| formula | space group | system | functional | remark | calculated band gap [eV] | observed |
|---|---|---|---|---|---|---|
| trigonal MgZn5O6 | #164 | ε_[0001] = +1%, uniaxial | B3LYP | - | 3.5 | - |
| triclinic Au5Sn | #2 | - | HSE12 | - | 0.0 | Au5Sn (R32): band gap = 0 eV (a metal, no gap) |
| tetragonal Pd3Au | #139 | - | MS1 | - | 0.0 | - |
| Li3P | Pm-3n | - | WC | - | 1.1 | - |
| tetragonal HfTiMnNi | #99 | - | HSE06 hybrid DFT | - | 0.0 | - |
| orthorhombic Ga6PAs5 | #21 | - | HSE06 hybrid DFT | - | 1.6 | - |
| rhombohedral ordered Si0.5Ge0.25Sn0.25 | #160 | at a pressure of 4 GPa | r2SCAN meta-GGA | doubtful: the gap is so narrow that the bands may be crossed or inverted | 0.0 | - |
| monoclinic BaMgB2O5 | #5 | ε_biax = +1% in the (100) plane, all other strains zero | HSE06 hybrid DFT | - | 6.0 | - |
| Heusler ZrNi2Al | - | - | optB88-vdW | - | 0.0 | band gap = 0 eV (Heusler, a metal, no gap) |
| tetragonal MoZnAl2 | #139 | - | HSE06 hybrid DFT | - | 0.0 | - |
| alpha-Ga2O3 | #167 | under biaxial strain of -1.2% in the (10-10) plane | HISS | - | 5.9 | unstrained Ga2O3 (α, corundum, R-3c): band gap = 5.1 eV |
| tetragonal CaRhN | #123 | - | HSE06 hybrid DFT | - | 0.0 | - |
| tetragonal HfTaC2 | #123 | - | DFT (PBEsol) | - | 0.0 | - |
| TiHf2NbC2 | Pm | - | r2SCAN meta-GGA | - | 0.0 | - |
| half-Heusler LiZnAs | #216 | +2% uniaxial deformation along [110], cell otherwise fixed | HSE06 hybrid DFT | - | 1.5 | unstrained LiZnAs (F-43m): band gap = 1.51 eV |
| monoclinic SrZn2Cl4F2 | #12 | - | DFT (PBEsol) | - | 3.9 | - |
| tetragonal LaSc2Ga3 | #123 | under biaxial strain of +1.6% in the (001) plane | HISS | - | 0.0 | - |
| monoclinic SrSc2O4 | #12 | - | HSE06+D3(BJ) | - | 4.8 | - |
| trigonal SrHfP2O8 | #147 | - | HISS+SOC | - | 7.0 | - |
| hexagonal In2Sb | #194 | lattice parameters set to In2Bi values | HSE06 hybrid DFT | - | 0.0 | - |
| NaAg3ZrTe4 | P-43m | - | RS-DDH+SOC | - | 2.5 | - |
| cubic ordered NiAl1.5In0.5 | #224 | - | HSE06 hybrid DFT | - | 0.0 | - |
| tetragonal CdSiN2 | #122 | at a pressure of 4 GPa | HSE06 hybrid DFT | - | 3.2 | - |
| rhombohedral Al4BNP4 | #160 | - | TM | - | 0.6 | - |